{"formula": "reaction Ru(tmm)* + O* → Ru(CH2C(CH)CH2)* + OH* on Ru(0001)", "case": "tmm: trimethylenemethane", "xc": "rev-vdW-DF2", "remark": "this method missed its lab check", "barrier height from the separately adsorbed reactants [eV]": 1.52}
{"formula": "reaction C2H5* + O* → C2H4* + OH* on the Rh(111) surface", "xc": "optB88-vdW//rev-vdW-DF2", "remark": "the same calculation in rev-vdW-DF2 missed its lab check", "barrier height from the separately adsorbed reactants [eV]": 1.19}
{"formula": "reaction CH3NCH* + O* → CH3NC* + OH* on the Mo(111) surface", "xc": "optB88-vdW//rev-vdW-DF2", "remark": "the same calculation in rev-vdW-DF2 missed its lab check", "barrier height from the separately adsorbed reactants [eV]": 0.79}